First-principles data

Within hybrid DFT (HSE06), a Pb-on-Zr substitution (PbZr) in m-ZrO2 (charge -1, spin 1/2, about C1 symmetry, nucleus: Zr with 7 O at 2.00 to 2.28 Å, 3.95 Å from the atom with the most spin) (remark: this charge is never the stable one; the isotropic part is numerically unsure by about 3 MHz; the isotropic part lacks core polarization) is found to have an isotropic ⁹¹Zr hyperfine coupling a of -3.91 MHz.